DFT results

CaYHf$_{2}$N$_{4}$ (Imma, orthorhombic) by r2SCAN meta-GGA => reflectance contrast between polarisations at 633 nm 2 points, mean interband contribution to Im ε between 800 and 2500 nm 0.8, average C$_{abs}$/V of a small sphere in water (λ = 700–1350 nm) 35.4 μm² per μm³, average C$_{abs}$/V of a small sphere in water (λ = 400–700 nm) 4.3 μm² per μm³